Compound	Symmetry	Case	Functional	Result
monoclinic indium monoselenide	-	ultrathin sheet, 4 ML	PBE+D3(BJ)	mean distance to the closest neighbouring atom 2.691 Å; height difference Δz between the highest and lowest atoms 16.52 Å; average interlayer spacing 4.425 Å
Bi2O2S (bismuth oxysulfide)	I4/mmm, No. 139	(100) slab, 7.6 Å slab	DFT-PBEsol	mean distance to the closest neighbouring atom 2.279 Å; extent of the slab's atomic coordinates along the surface normal 6.093 Å; smallest interatomic separation 2.090 Å
(11-20)-oriented Zn3S2Se surface	P3m1, No. 156	3.9 Å slab	DFT-PBEsol	mean distance to the closest neighbouring atom 2.264 Å; extent of the slab's atomic coordinates along the surface normal 2.539 Å; smallest interatomic separation 2.239 Å
TaNb4N5	I4/m	(001) surface, 6.5 Å film	DFT-PBEsol	mean distance to the closest neighbouring atom 2.129 Å; extent of the slab's atomic coordinates along the surface normal 4.596 Å; smallest interatomic separation 2.046 Å
(001)-oriented Ruddlesden-Popper Ba2RuO4 surface	-	6.7 Å slab	DFT-PBEsol	mean distance to the closest neighbouring atom 2.215 Å; extent of the slab's atomic coordinates along the surface normal 4.083 Å; smallest interatomic separation 1.967 Å
ZrSiO4	-	(001) film, about 13 Å thick, with Se for the outermost O	DFT-PBEsol	mean distance to the closest neighbouring atom 1.817 Å; height difference Δz between the highest and lowest atoms 13.98 Å; distance from a substituent to the closest unsubstituted atom of the slab 2.259 Å
(001)-oriented ZrVP surface	Pnma, No. 62	3.9 Å slab	DFT-PBEsol	mean distance to the closest neighbouring atom 2.464 Å; extent of the slab's atomic coordinates along the surface normal 2.496 Å; smallest interatomic separation 2.382 Å
MgHfTiO5	C2/m	(100) surface, 10.0 Å film	DFT-PBEsol	mean distance to the closest neighbouring atom 1.909 Å; extent of the slab's atomic coordinates along the surface normal 9.449 Å; smallest interatomic separation 1.702 Å
Ta2S5	C2/m, No. 12	ultrathin sheet, 2 ML	PBE+D3(BJ)	mean distance to the closest neighbouring atom 2.403 Å; height difference Δz between the highest and lowest atoms 10.15 Å; average interlayer spacing 5.549 Å
ordered InTe0.5Se0.5	R3m, No. 160	ultrathin sheet, 2 ML	PBE+D3(BJ)	mean distance to the closest neighbouring atom 2.747 Å; height difference Δz between the highest and lowest atoms 13.96 Å; average interlayer spacing 8.480 Å
(0001)-oriented hcp cadmium surface	-	7.9 Å slab	DFT-PBEsol	mean distance to the closest neighbouring atom 2.994 Å; extent of the slab's atomic coordinates along the surface normal 5.445 Å; smallest interatomic separation 2.994 Å
(11-20)-oriented La2Al2I surface	P6_3/mmc, No. 194	8.7 Å slab	DFT-PBEsol	mean distance to the closest neighbouring atom 2.953 Å; extent of the slab's atomic coordinates along the surface normal 6.817 Å; smallest interatomic separation 2.546 Å
(001)-oriented Ni3Sn2Sb2 surface	C2/m, No. 12	10.2 Å slab	DFT-PBEsol	mean distance to the closest neighbouring atom 2.543 Å; extent of the slab's atomic coordinates along the surface normal 8.326 Å; smallest interatomic separation 2.449 Å
hexagonal InGaO3	P63/mmc	(10-10) surface, 11.4 Å film	DFT (LDA)	mean distance to the closest neighbouring atom 1.952 Å; extent of the slab's atomic coordinates along the surface normal 10.62 Å; smallest interatomic separation 1.812 Å
InTe	R3m	sheet, 3 layers	PBE+D3(BJ)	mean distance to the closest neighbouring atom 2.825 Å; height difference Δz between the highest and lowest atoms 22.98 Å; average interlayer spacing 8.692 Å
alpha-cristobalite-like CO2	P41212	(001) surface, 12.7 Å film	DFT-PBE	mean distance to the closest neighbouring atom 1.347 Å; extent of the slab's atomic coordinates along the surface normal 12.77 Å; smallest interatomic separation 1.185 Å